{"formula": "antipolar Pbca HfO2 (100) slab in vacuum (6 cation layers)", "case": "1 adsorbed HF per face per 26 Å² surface unit cell, indices based on a 10.0 × 5.2 × 5.0 Å unit cell", "xc": "r²SCAN+rVV10", "remark": "not checked against measurements; sensitive to the arrangement of H; the k-mesh can miss a band edge", "depth of the bulk conduction band minimum below the mean vacuum level of the two faces [eV]": 3.48}
{"formula": "M-phase (P21/c) ZrO2 (100) film with 6 layers of metal ions and vacuum on both sides", "case": "NH3 uptake: 1 per 28 Å² per face", "xc": "r²SCAN+rVV10", "remark": "not checked against measurements; sensitive to the arrangement of H; the k-mesh can miss a band edge", "depth of the bulk conduction band minimum below the mean vacuum level of the two faces [eV]": 1.69}
{"formula": "a free-standing (-111) film of 2 cation layers cut from monoclinic (P21/c) Hf0.5Zr0.5O2", "case": "Hf and Zr in alternate planes, with 4 H2O taken up on each face per 44 Å² cell", "xc": "one-shot HSE06 on r²SCAN+rVV10 orbitals and geometries", "remark": "not checked against measurements; some molecules are loosely bound and turn easily; sensitive to the arrangement of H; the k-mesh can miss a band edge", "depth of the bulk conduction band minimum below the mean vacuum level of the two faces [eV]": 0.73}
{"formula": "substrate-free cubic CeO2 film (Fm-3m fluorite phase, (110) orientation, 8 cation layers)", "case": "Cl substituted for O at 2 Cl per O, 1 O replaced per 42 Å² on each face", "xc": "one-shot HSE06 on r²SCAN+rVV10 orbitals and geometries", "remark": "not checked against measurements; one-shot gaps come out too wide in this compound; the k-mesh can miss a band edge", "E_ea averaged over the two sides [eV]": 4.72, "calculated band-gap energy (counting any surface states) [eV]": 4.02}